Simulation summary

Formula	Space group	System	Theory	Remark	Energy relative to the P1 order [meV/atom]
CuTaVO6	P-1	P-1 order with 33% unlike pairs	PET-OMat-S (machine-learned potential)	not the ground state	-6.868
triclinic ordered AuN₂Te₀.₅Se₀.₅	#2	P1̄ site ordering, fraction of unlike pairs = 67%	PET-OMat-S+D3(BJ) (machine-learned potential)	doubtful: it relaxed to a cell whose proportions differ from the given one's by over 8%	-2.103
monoclinic MgGaAlS₃Se	#9	-	r2SCAN0	doubtful: it includes the strain energy of another functional's geometry	41.95
LiAgHgSnS3Te	Cc	-	TPSSh	doubtful: it includes the strain energy of another functional's geometry	63.48
monoclinic Cd₂SnSe₃S	#8	Cm site ordering, fraction of unlike pairs = 67%	PET-OMAD-S (machine-learned potential)	-	9.261
monoclinic Se₃S	#5	C2 site ordering, fraction of unlike pairs = 0%	B1WC	doubtful: it includes the strain energy of another functional's geometry	-12.22
monoclinic SrAg₂GeS₃Se	#3	-	HSE06	-	0.877
triclinic ordered BaSi₀.₅Ge₀.₅Te₃	#2	P1̄ site ordering, fraction of unlike pairs = 100%	r2SCAN	-	-0.299